Simulation summary

initially bare Nb(110), after adsorbing 1.1 H per nm², 0.92 nm² cell; r2SCAN+rVV10 (remark: from a provisional projection); mean H-Nb ICOHP (added H bonded to 3 Nb): -1.66 eV; mean H-Nb bond order ICOBI (added H bonded to 3 Nb): 0.25